{"formula": "SeTeV", "sg": "P3m1", "xc": "r2SCAN+rVV10", "E_exfol [meV Å⁻²]": 23.6, "exfoliation energy excluding the vdW contribution [meV Å⁻²]": 6.39}